Simulation summary

[HSE06-D3(BJ) on r2SCAN+rVV10 geometries] antiparallel bilayer of H-WTe2 midway between AbA BaB and AbA CbC stacking, stacking order: bottom → top, anions: uppercase (remark: not checked against measurements; sensitive to the layer spacing, which this method didn't relax): stacking energy relative to AbA BaB = 73.83 meV per unit cell